The (10-14) surface of Ba2Re6S11 (space group R-3c) (ending in S over S, Re and S, from the bulk band edges) was studied in DFT (r2SCAN), where its electron affinity equals 2.96 eV.
The (331) surface plane of TaRhSn (space group F-43m) (terminated by a half layer of Ta over Sn, from the bulk band edges) was studied in hybrid DFT (HSE06), where its electron affinity equals 3.23 eV.
The (10-10) surface plane of ordered Mg0.2Zn0.8S (space group P3m1) (terminated by Zn5S5 over Mg2Zn3S5, from the bulk band edges) was studied in hybrid DFT (HSE06), where its electron affinity equals 3.48 eV.
The (11-1) surface plane of AgHfO(PO4) (space group C2/c) (terminated by O over Hf, from the bulk band edges) was studied in DFT (r2SCAN), where its electron affinity equals 3.36 eV.
Within DFT (r2SCAN), the (10-10) surface plane of BiScWO6 (space group P-31c) (terminated by Sc (out of ScW) over 2 O, 2 O, W (out of ScW) and 2 O, from the bulk band edges) is found to have an electron affinity of 2.81 eV.
The (11-20) surface plane of Sc6MoO12 (space group R-3) (terminated by Sc over O, O, Sc and O, from the bulk band edges) was studied in hybrid DFT (HSE06), where its electron affinity equals 2.08 eV.
The (101) surface plane of CuBe2GaSe4 (space group I-42m) (terminated by a half layer of Cu over Se, from the bulk band edges) was studied in DFT (r2SCAN), where its electron affinity equals 3.31 eV.
Within hybrid DFT (HSE06), the (100) surface of Ca4GeN4 (space group P21/c) (ending in Ca over N, from the bulk band edges) is found to have an electron affinity of 0.86 eV.